First-principles data

According to HSE06, C14H14Cl2N4Pb in P2/c has a calculated bandgap of 2.85 eV.
According to HSE06, Li6CrBr8 in I4/mmm has a calculated bandgap of 2.57 eV.
According to HSE06, CaPaS6U in P-31c has a calculated bandgap of 2.32 eV.
At the r2SCAN level, AsP2SbZr4 in P-6m2 shows a calculated bandgap of 0.00 eV.
At the HSE06 level, MoOCl3 in P21/c shows a calculated bandgap of 2.71 eV.
According to r2SCAN, Cu11Mg4O15 in Pm has a calculated bandgap of 0.79 eV.
According to HSE06, KPrSe4Si in P2_1 (remark: 4f levels left out) has a calculated bandgap of 2.93 eV.
According to HSE06, Cu2Fe3O24P6V in P1 has a calculated bandgap of 2.40 eV.